Simulation summary

[r2SCAN+rVV10] NH3 adsorbed on low-cristobalite SiO2(101) with a surface Si–H density of 4.9 nm⁻², 0.61 intact molecules per nm² (remark: not checked against measurements): adsorption energy E_ads (negative = exothermic) = -0.25 eV